Calculated properties

In3Y7C2 (No. 65)
functional: r2SCAN
crystallographic density Dx: 5.65 g/cm3

ZnCuIr (No. 12), 193Ir nuclear gamma resonance (NGR) spectrum
functional: r2SCAN
δIS (Ir, rel. to Ir metal): -0.09 mm/s

CrCu4Se4 (No. 121)
functional: r2SCAN
volume: 19.4 Å³/atom

CaSr5Se6 (No. 12)
functional: HSE06
computed minimum direct band gap: 3.59 eV
computed band gap in the presence of spin-orbit coupling: 2.90 eV
computed minimum direct band gap with spin-orbit coupling: 3.53 eV

Rh3FeMg2 (No. 123)
functional: r2SCAN
average net Bader charge per Mg atom: 1.58 e
average net Bader charge per Fe atom: 0.69 e
average net Bader charge per Rh atom: -1.29 e

Ti6CuSb2 (P-62m)
functional: r2SCAN
bulk modulus of elasticity: 118 GPa

Pt2PdY2 (No. 127)
functional: r2SCAN
Y 4d PDOS at EF (states/eV/Y atom): 0.47
Pd 4d PDOS at EF (states/eV/Pd atom): 0.23
Pt 5d PDOS at EF (states/eV/Pt atom): 0.14

MgRhPtAl (F-43m)
functional: r2SCAN
ħω_p: 5.56 eV
root-mean-square Fermi velocity: 6.05 ×10⁵ m/s
product of resistivity and mean free path: 13.1 ×10⁻¹⁶ Ω m²